First-principles data

Within DFT-r2SCAN, a Ga atom (bonded to 4 O; 3.53 Å from the defect) at an O vacancy (charge 0; the missing O was bonded to 2 In and 1 Ga; nearest metals Ga at 1.8 Å, In at 1.8 Å, In at 2.7 Å, Ga at 2.9 Å and Zn at 3.3 Å) in InGaZnO4 in a low-density amorphous state at 5.53 g/cm³ (remark: such values missed their lab check; a learned potential made the glass) is found to have a ⁷¹Ga NMR quadrupolar coupling parameter C_Q of 22.0 MHz and a quadrupolar asymmetry of 0.45.